PtAl4Si(10-10) (R-3m), 4.9 Å thick film | optB88-vdW (remark: doubtful: it includes the strain energy of another functional's geometry) | surface energy γ: 1.21 J m⁻²
2H-NbS2, Sc on the Nb site, 25% Sc doping | r²SCAN | DOS within ~0.4 eV of EF: 0.671 states/eV per atom